compound; system; method; remark; electron affinity χ [eV]
ScGeBiS4; nanosheet; LDA; doubtful; 5.65
Mg2SiSe6S; sheet, +0.75% biaxial strain in its plane; r²SCAN; doubtful: the cells may differ in a second way, such as a distortion that only some of them made, so their differences needn't come from the stated change; 5.17
InGaSe3; nanosheet; PBE; doubtful; 5.78
WSSe; nanosheet, uniaxial strain ε_xx = +1.5%, x ∥ shortest lattice vector; HSE06; doubtful; 3.21
In2TeSe; sheet; rev-vdW-DF2; doubtful; 4.77
Sn3PbS2Se2; nanosheet, +0.75% equibiaxial in-plane strain; PBE; doubtful; 3.30
zirconium diselenide (ZrSe2); nanosheet; PBEsol; -; 5.20
bismuth chloride (BiCl3); nanosheet; HSE06; -; 4.20
GeBi2Te4; nanosheet, uniaxially strained in-plane by +1.6%, normal to a shortest lattice vector; PBE; -; 4.34
Zn3NiBr8; sheet; r²SCAN; -; 5.05
HfSSe; nanosheet; PBE; -; 4.96
WMoS2Te2; nanosheet, +1% equibiaxial in-plane strain; PBEsol; -; 3.85
Sn2CO2; nanosheet, +6% equibiaxial in-plane strain; WC; -; 6.25
Ge2SbAlS5; nanosheet, +1.6% equibiaxial in-plane strain; RPBE; doubtful; 4.13
platinum disulfide (PtS2); nanosheet, at the lattice parameters of PtSe2; PBE; -; 4.84
WMoSe4; sheet, +2% biaxial strain in its plane; LDA; -; 4.07